First-principles data

Calculations on trigonal Hf1 N6 Nb2 V3 in P3m1 (uniaxial strain ε = -1% along [112̄0]) with PBE yield a cell parameter a of 2.918 Å, a cell length c of 16.07 Å, a crystal density of 8.478 g/cm³, a mean nearest-neighbour distance of 2.129 Å, a shortest Hf–neighbor distance in the first coordination shell of 2.217 Å and a first-shell Hf bond distance (max.) of 2.235 Å.
Calculations on wurtzite MgTe in P63mc (+1.5% biaxial strain in the (0001) plane) with rSCAN yield a directional harmonic mean hole mass ⟨1/mh*⟩⁻¹ of 0.443 mₑ.
With PBE, we obtain for cubic Al3 N4 Y1 in Pm3̄m a conduction-band effective mass of 0.32 mₑ.
With SevenNet-0 (machine-learned potential), we obtain for tetragonal In1 La4 Si4 Sn1 in P4/m (at the lattice parameters of La₄InSnGe₄) a K0 of 52 GPa.